When Hf<sub>2</sub>ZrSe<sub>5</sub>S in Cm, no. 8 is calculated with hybrid DFT (HSE06) (remark: doubtful: it includes the strain energy of another functional's geometry), the energy of mixing from Hf2ZrS6 and Hf2ZrSe6 in the Cm structure is 1.081 meV/atom.